Y2CN2O2 (space group P-3m1) | HSE06+BSE | binding energy of the lowest zero-momentum exciton: 0.717 eV | real part of the complex refractive index at 589 nm with excitonic effects: 2.100